DFT results

r2SCAN meta-GGA run on FeCo3Pt (P2_1/m) finished: ΔEf = -0.09 eV atom⁻¹